Computed values

1. SrPb2V2O8 (strontium lead vanadium oxide) [R-3m, #166]: WC conduction-band effective mass 0.98 m_0
2. Fe6CoNi5Pt2 intermetallic [Amm2, #38]: PBEsol net magnetization 1.55 μB/atom
3. Ba3Ge4 (barium germanide) [Immm, #71], (010) surface plane, 5.0 Å film: HSE06 average DOS within approximately ±0.2 eV of the Fermi level 0.634 states/eV per atom
4. WRh8 [I4/mmm]: r2SCAN average DOS within approximately ±0.2 eV of the Fermi level 0.919 states/eV per atom
5. Ti2Co5Ag3 intermetallic [P3m1, #156]: PET-OMat-S (machine-learned potential) compression modulus 128 GPa
6. Ni2AuCuSn4 intermetallic [P-3m1, #164], (10-10) surface plane, 7.0 Å film: r2SCAN average DOS within approximately ±0.2 eV of the Fermi level 0.565 states/eV per atom
7. Cs4BaSrCd2As4 [I-42m]: PBEsol modulus of rigidity (Hill average) 10.32 GPa, E_Hill 26.76 GPa, highest phonon frequency at q = 0 for the cell used in the calculation 185.1 cm^-1, mixing energy relative to Cs2SrCdAs2 and Cs2BaCdAs2 in the P-4m2 structure 1.444 meV/atom, Hill-averaged Poisson ratio 0.297, longitudinal acoustic velocity (polycrystalline average) 2.672 km/s
8. La2RhNi3Si4 (lanthanum rhodium nickel silicide) [P-4m2, #115], neutral lanthanum interstitial, 30-atom cell: PBEsol average DOS within approximately ±0.4 eV of the Fermi level 0.487 states/eV per atom
9. Ca4Ir intermetallic [Pm-3m, #221], iridium-site iron, 1 in 8: r2SCAN (remark: doubtful) substitution energy 2.17 eV
10. stannite-type CdCu2SiTe4, cadmium-site iridium, 1 in 4: PBEsol substitution energy 2.00 eV
11. Sr2CoPtO6 [I4/m]: HISS net magnetization 0.30 μB/atom
12. AuZnGe (gold zinc germanide) [F-43m, #216], (110) surface plane, 8.6 Å film: PBEsol (remark: doubtful) average DOS within approximately ±0.2 eV of the Fermi level 0.426 states/eV per atom